compound; space group; functional; result
Ca₂Li₃Ga; Cm; DFT (r2SCAN); "D_calc 1.898 g/cm³; mean nearest-neighbor separation 2.835 Å; a-axis length 10.85 Å; b lattice parameter 4.949 Å; length of lattice vector c 7.693 Å; cell angle beta (conventional cell) 133.7 degrees"
Sc₂Ti₂O₇; C2/m; DFT (r2SCAN); "D_calc 3.434 g/cm³; mean nearest-neighbor separation 1.872 Å; a-axis length 6.365 Å; b lattice parameter 8.892 Å; length of lattice vector c 5.171 Å; cell angle beta (conventional cell) 100.4 degrees"
ordered AlSe₀.₇₅S₀.₂₅; Cm; r2SCAN+D3(BJ); "D_calc 3.243 g/cm³; mean nearest-neighbor separation 2.393 Å; a-axis length 16.45 Å; b lattice parameter 3.697 Å; length of lattice vector c 6.399 Å; cell angle beta (conventional cell) 97.34 degrees"
MgHg₃SeSTe₂; Pm; DFT (r2SCAN); "D_calc 6.681 g/cm³; mean nearest-neighbor separation 2.637 Å; a-axis length 7.621 Å; b lattice parameter 4.465 Å; length of lattice vector c 7.647 Å; cell angle beta (conventional cell) 108.6 degrees"
Al₆P₅As; P-4m2; DFT (r2SCAN); "D_calc 2.590 g/cm³; mean nearest-neighbor separation 2.382 Å; a-axis length 3.898 Å; length of lattice vector c 16.53 Å; mean Al-site bond distance (CN = 4) 2.387 Å"
Be3Cd3Se2Te4; P3m1; hybrid DFT (HSE06); "D_calc 5.363 g/cm³; mean nearest-neighbor separation 2.520 Å; a-axis length 4.164 Å; length of lattice vector c 21.29 Å; mean Be-site bond distance (CN = 4) 2.465 Å"
ErCu₄Zn; F-43m; DFT-PBEsol; "D_calc 9.535 g/cm³; mean nearest-neighbor separation 2.593 Å; a-axis length 6.974 Å; mean Er-site bond distance (CN = 16) 2.925 Å"
HfNb2N; P4/nmm; DFT (r2SCAN); "D_calc 10.41 g/cm³; mean nearest-neighbor separation 2.329 Å; a-axis length 3.276 Å; length of lattice vector c 11.24 Å; average distance from the Nb site to its first coordination shell 2.753 Å"